Calculated properties

1. Rb2KIrBr6 [Fm-3m]: MS-PBEl mean electron effective mass 0.69 electron masses
2. ordered Rb$_{0.5}$Na$_{0.5}$Mg$_{0.75}$Zn$_{0.25}$As [Fmm2, #42]: DFT-PBEsol mean electron effective mass 0.10 electron masses
3. half-Heusler YNiBi [F-43m], at 4 GPa: DFT (LDA) (remark: doubtful: the gap is so narrow that the bands may be inverted) mean electron effective mass 0.67 electron masses
4. ordered In$_{0.6}$Al$_{0.4}$P$_{0.8}$Sb$_{0.2}$ [Imm2, #44]: r2SCAN+D3(BJ) mean electron effective mass 0.15 electron masses
5. Sr$_2$AgP [R-3m, #166]: rVV10 mean electron effective mass 0.24 electron masses
6. ordered Sn$_2$PbSe$_{0.5}$Te$_{2.5}$ [P3m1, #156]: DFT-r2SCAN (remark: doubtful) mean electron effective mass 0.13 electron masses
7. CaAl$_2$C$_2$ [P-3m1, #164]: DFT-r2SCAN mean electron effective mass 0.39 electron masses
8. AgTl$_2$GaF$_6$ [P-3m1, #164]: TASK mean electron effective mass 0.79 electron masses
9. ordered Mg$_{0.25}$Cd$_{0.75}$S$_{0.5}$Te$_{0.5}$ [Amm2, #38]: HSE12 mean electron effective mass 0.17 electron masses
10. Lu2Sc2S3O4 [Amm2]: optB86b-vdW mean electron effective mass 0.37 electron masses
11. Li$_2$PbF$_6$ [P-31m, #162]: DFT-r2SCAN mean electron effective mass 0.88 electron masses
12. ordered In$_{1.5}$Al$_{0.5}$O$_3$ [R3, #146]: DFT-HSE06 mean electron effective mass 0.25 electron masses
13. Mg2Ga2S3Te2 [P-3m1]: PBEsol+D3 mean electron effective mass 0.29 electron masses
14. LiAg$_2$Ga$_3$O$_6$ [C2/m, #12]: DFT-r2SCAN mean electron effective mass 0.42 electron masses
15. Zn$_4$VPN$_6$ [Cm, #8]: mBJ mean electron effective mass 1.39 electron masses
16. ZnLi₂GeS₄ [I4̄2m]: TASK mean electron effective mass 0.52 electron masses